Calculated properties

crystal  case  functional  remark  result
vacuum-separated HfO₂ (100) slab containing 6 cation planes and constructed from the non-centrosymmetric orthorhombic structure (space group Pca2_1)  polar c axis, coverage of 4 H₂O per 25 Å² on each face  r2SCAN+rVV10  this method missed its lab check  surface energy (mean of both faces, relative to the crystal and free H2O at 0 K) -1.10 J/m²; energy change from the bare film (per H2O taken up, negative if favorable) -1.219 eV
vacuum-separated ZrO₂ (101) slab containing 4 cation planes and constructed from the non-centrosymmetric orthorhombic structure (space group Pca2_1)  polar axis [001], adsorbed species: OH⁻ (positive face) and H⁺ (negative face), 1 each per 37 Å²  r2SCAN on r2SCAN+rVV10 geometries  not checked against measurements  surface energy (mean of both faces, relative to the crystal and free H2O at 0 K) 1.18 J/m²; energy relative to the bulk monoclinic (P21/c) phase and free H2O at 0 K 733.4 meV per cation; energy of the crystal that it was cut from relative to the bulk monoclinic (P21/c) phase 50.0 meV per cation; energy change from the bare film (per pair of charges put on the faces, taking up H2O, negative if favorable) -2.593 eV
a free-standing (011) film of 8 cation layers cut from polar orthorhombic (Pca21) Hf0.5Zr0.5O2  polar axis c, Hf and Zr in alternate planes, at -1.5% biaxial strain, with 1 × (OH⁻ added on the positive face and H⁺ added on the negative face) per 36 Å² cell  r2SCAN+rVV10  not checked against measurements  surface energy (mean of both faces, relative to the equally strained crystal and free H2O at 0 K) 1.38 J/m²; energy relative to the bulk monoclinic (P21/c) phase without strain and free H2O at 0 K 449.2 meV per cation; energy of the equally strained crystal that it was cut from relative to the bulk monoclinic (P21/c) phase without strain 57.4 meV per cation